{"formula": "BiScS2", "sg": "P21/m", "xc": "r2SCANh", "net magnetization [Bohr magnetons per atom]": 0.00}
{"formula": "TaNbB", "sg": "Cmcm", "xc": "r²SCAN", "net magnetization [Bohr magnetons per atom]": 0.00}
{"formula": "PdPt7", "sg": "Fm-3m", "xc": "r²SCAN", "net magnetization [Bohr magnetons per atom]": 0.00}
{"formula": "U4Ni2C5", "sg": "Pmmm", "xc": "r²SCAN", "net magnetization [Bohr magnetons per atom]": 0.00}
{"formula": "Sr3SnV12O32", "sg": "Cm", "xc": "r2SCAN+U", "remark": "the magnetic order is undecided", "net magnetization [Bohr magnetons per atom]": 0.08}
{"formula": "V2FeGe", "sg": "Ama2", "xc": "r²SCAN", "net magnetization [Bohr magnetons per atom]": 0.00}
{"formula": "Mn13Ge2", "sg": "P-1", "xc": "r²SCAN", "net magnetization [Bohr magnetons per atom]": 0.00}
{"formula": "V6Cr3Mn", "sg": "P21/m", "xc": "r²SCAN", "net magnetization [Bohr magnetons per atom]": 0.00}
{"formula": "Ca3NiMnO6", "sg": "R-3c", "xc": "r²SCAN", "net magnetization [Bohr magnetons per atom]": 0.00}
{"formula": "GdPtGa2", "sg": "Cmcm", "xc": "r²SCAN", "remark": "the magnetic order is undecided", "net magnetization [Bohr magnetons per atom]": 1.81}
{"formula": "Na6Cd7S10", "sg": "Cm", "xc": "r2SCAN+rVV10", "net magnetization [Bohr magnetons per atom]": 0.00}
{"formula": "Zn4Ta2O9", "sg": "P-3c1", "xc": "HSE06", "net magnetization [Bohr magnetons per atom]": 0.00}
{"formula": "Pb8Zr4Ti3SnO24", "sg": "I4mm", "xc": "r2SCANh", "net magnetization [Bohr magnetons per atom]": 0.00}
{"formula": "MgPdSi", "sg": "P63/mmc", "xc": "r²SCAN", "net magnetization [Bohr magnetons per atom]": 0.00}
{"formula": "Nb5C4", "sg": "C2/m", "xc": "r²SCAN", "net magnetization [Bohr magnetons per atom]": 0.00}
{"formula": "MoRe2Se4", "sg": "P1", "xc": "r2SCAN+rVV10", "net magnetization [Bohr magnetons per atom]": 0.00}
{"formula": "K3BiCd2O6", "sg": "C2/m", "xc": "r²SCAN", "net magnetization [Bohr magnetons per atom]": 0.00}
{"formula": "Mg18Hg17BeS36", "sg": "C2", "xc": "r²SCAN", "net magnetization [Bohr magnetons per atom]": 0.00}
{"formula": "ScZr3O", "sg": "Pm-3m", "xc": "r2SCAN+rVV10", "net magnetization [Bohr magnetons per atom]": 0.00}
{"formula": "Mg4Al3Ru(HPO4)4(PO4)4·8H2O", "sg": "P1", "xc": "r²SCAN", "remark": "the magnetic order is undecided", "net magnetization [Bohr magnetons per atom]": 0.01}
{"formula": "La3Cu4", "sg": "Immm", "xc": "r²SCAN", "remark": "the magnetic order is undecided", "net magnetization [Bohr magnetons per atom]": 0.09}
{"formula": "YBi2O4Cl", "sg": "P4/mmm", "xc": "r²SCAN", "net magnetization [Bohr magnetons per atom]": 0.00}
{"formula": "Sr8Cu7BeF32", "sg": "Immm", "xc": "r2SCAN+U", "remark": "the magnetic order is undecided", "net magnetization [Bohr magnetons per atom]": 0.02}
{"formula": "Ag16Ga15AlSe24S8", "sg": "P1", "xc": "HSE06", "net magnetization [Bohr magnetons per atom]": 0.00}